rev-vdW-DF2 gives the band of the O-H stretch of hydrogen-bonded OH bonded to Si (one mode per cell) at the reacting site before the step O-MoCl4* + SiH4 → O-MoHCl3* + SiH3Cl (earlier: MoCl5 binds at O-H and loses Cl as HCl) on α-cristobalite SiO2(101) with 4.9 single silanols per nm² (1.6 nm² cell) (remark: not checked against measurements) an infrared intensity (per cell, field normal to the surface) of 73 km/mol.